First-principles data

* ordered In0.5Al0.5P (space group P-4m2), carbon incorporated on the phosphorus sublattice: r2SCAN with HSE06 band edges (remark: this method missed its lab check) highest stable defect charge state 0.00 e, lowest value of q among the stable charge states -1 e
* LiNbO3-type lithium tantalate, palladium incorporated on the tantalum sublattice: HSE06 (remark: a further charge may be stable) highest stable defect charge state 2 e, lowest value of q among the stable charge states -5 e